Simulation summary

We ran optPBE-vdW on In4SeS (P-3m1) and found that its ΔHf is -0.37 eV/atom.